Formula	Space group	Case	Functional	Remark	Calculated widest gap near the Fermi level [eV]	Calculated gap between filled and empty levels [eV]
ZnTiNb$_{2}$O$_{8}$	P2	neutral point defect Ti$_{\mathrm{Nb}}$ (4-fold site), supercell of 24 atoms	AM05	doubtful: the cell's symmetry or starting geometry may have kept it from a lower structure	2.470	0.000